Computed values

formula, space group, system, method, remark, result
"thermal ALD of Rh on Rh(100) from RhCp(CO)2, then NH3", -, "doses: 10 Pa for 2 s then 100 Pa for 10 s, with 5 s purges", a mean-field microkinetic model on RPBE//rev-vdW-DF2 (worse than guessing on published processes), "this model missed its lab check; the precursor already loosens a ligand as it lands; the model has no sink for the precursor's carbon, so any that stays limits growth; saturation is unsure, as dense layers rebuild the surface; no growth of Rh, with solid C favoured; that may be false, as this functional puts deposition too far uphill", net Rh GPC at 100 °C 0.00 atoms/nm²; net Rh GPC at 200 °C 0.00 atoms/nm²; net Rh GPC at 300 °C 0.00 atoms/nm²; net Rh GPC at 400 °C 0.00 atoms/nm²
ordered In0.5Al0.5P, P-4m2, sodium atom occupying an indium lattice site, DFT-HSE06, a charge may not be stable, trap level E_t − E_v (0/-) 0.49 eV; trap depth E_c − E_t (0/-) 1.77 eV
cubic diamond (C), -, "tin–vacancy defect pair (Sn_C–V_C), lowest-energy configuration for each charge state", DFT-HSE06, -, "E_f(strained) − E_f(unstrained) for q = -1 at E_F = E_VBM, hydrostatic ΔV/V_0 = -1.5% 477 meV; E_f(strained) − E_f(unstrained) for q = -1 at E_F = E_VBM, hydrostatic ΔV/V_0 = +1.5% -469 meV; E_f(ε) − E_f(0) for charge state q = -1 with E_F at the VBM, biaxial strain ε = -2% in the (001) plane, most favorable orientation 888 meV; E_f(ε) − E_f(0) for charge state q = -1 with E_F at the VBM, biaxial strain ε = +2% in the (001) plane, most favorable orientation -1418 meV; change in defect formation energy at -1% strain under uniaxial stress along [110] for charge state -1, most favorable orientation, Fermi level at the VBM 62 meV; change in defect formation energy at +1% strain under uniaxial stress along [110] for charge state -1, most favorable orientation, Fermi level at the VBM -521 meV"
"Ge(100)-(2×1), with one H on each dimer atom", -, "band of the N-C stretch of CH2 bonded to C and N (mixed with the N-C stretch of CH3 bonded to N; the higher in wavenumber of 2 such; one mode per cell) at the reacting site after the step Ge-H* + Hf(NEtMe)4 → Ge-NEtMe* + HfH(NEtMe)3, 1.3 nm² cell", rev-vdW-DF2, the product may have lower forms, harmonic vibrational frequency 1152 cm-1
wurtzite AlN, P6_3mc, "zirconium atom occupying an aluminum lattice site, q = +1", r²SCAN + T-matrix, not checked against measurements; the defect's scattering is probably a little low; a charged defect's resonance can depend on the cell's size, "lowest frequency of resonant phonon scattering, identified from phase shifts, sharp or broad 4.1 THz"
α-Al2O3, -, "hafnium–oxygen defect pair (Hf_Al–O_i), charge +2, spin 1/2, about C1 symmetry, nucleus: O with 4 Al at 1.89 to 1.95 Å, 2.27 Å from the atom with the most spin", DFT-HSE06, -, isotropic part of the ¹⁷O hyperfine tensor -8.02 MHz; anisotropic ¹⁷O hyperfine coupling constant b (A∥ = a + 2b) -7.79 MHz; ¹⁷O quadrupole coupling constant -2.57 MHz; quadrupolar asymmetry parameter η_Q 0.83; atomic spin population (Voronoi partitioning) 0.041 electrons; atomic s spin population ρ_s (PAW sphere) 0.001 electrons
InAl3As4, P-43m, "interstitial W, an ordered alloy", DD-RSH-CAM, -, "r_min(W–Al), charge state q = +3 2.72 angstrom; r_min(W–Al), charge state q = +2 2.59 angstrom; r_min(W–Al), charge state q = +1 2.58 angstrom; r_min(W–Al), charge state q = 0 2.56 angstrom"
wurtzite GaN, P63mc, "F on N's site next to Ge on Ga's site, net spin 0 μB at charge +3 and 1 μB at charge +2", DFT-r2SCAN, one charge is never the lowest (negative U); the pair isn't bound at some charges; this method missed its lab check, trap level E_t − E_v (3+/2+) 0.87 eV; trap depth E_c − E_t (3+/2+) 1.50 eV
interstitial O in amorphous In-Ga-Zn-O with an In:Ga:Zn atomic ratio of 5:1:6, -, "charge -2, as an oxide ion, with O bonded to Ga at 1.88 Å, Ga at 1.98 Å, Zn at 1.99 Å", DFT-r2SCAN, a learned potential made the glass, highest harmonic vibrational frequency of the defect atoms (host fixed) 562 cm-1; net Bader charge of that oxygen atom -1.31 e
elementary step SiH(CH3)3* → SiH(CH3)2* + CH3* over Mo(110) in the presence of 4.5 preadsorbed N(CH3)2 species per nm², -, slab cell with a surface area of 1.12 nm², harmonic transition-state theory on r²SCAN+rVV10//rev-vdW-DF2, "the same calculation in rev-vdW-DF2 missed its lab check on clean surfaces' barriers; the layer rearranges into a higher form than its reference, and a lower one may exist; the barrier may be too low, as DFT didn't follow the whole path; may be too fast, as any rise to the separated fragments isn't counted", "lg(k_fwd/s⁻¹) at 200 °C -8.9; lg(k_fwd/s⁻¹) at 300 °C -5.2; lg(k_fwd/s⁻¹) at 400 °C -2.7; log10 of the reactive sticking probability at 300 °C, assuming no blocking by the layer -18.0"
"Ge-doped AlP (F-43m, 7.6×10²⁰ cm⁻³, 3.12% of Al sites substituted)", -, "periodic neutral impurities, r2SCAN lattice of the undoped host, spin-orbit coupling neglected", LAK on r²SCAN geometries, "not checked against measurements; dopant states pin the Fermi level, so the carrier count is an estimate", "ΔE_V on doping (host-core aligned) -0.023 eV; fraction of spectral weight preserved at the valence band edge 100 %; germanium character of the valence band edge 0.5 %; VB edge exchange splitting (minority spin minus majority spin) 0.008 eV; conduction-band shift ΔE_c relative to the undoped crystal, aligned at the host cores -0.031 eV; spectral weight P_Km(k) of the conduction band edge state 99 %"
TaI5 on Al-terminated Al3Ta(110) with 5.7 I atoms per nm² preadsorbed, -, slab cell with a surface area of 1.4 nm², rev-vdW-DF2, -, net Bader charge of the adsorbate -0.03 e; change in surface work function after adsorption -0.22 eV; harmonic ν_max of the adsorbate 214 cm-1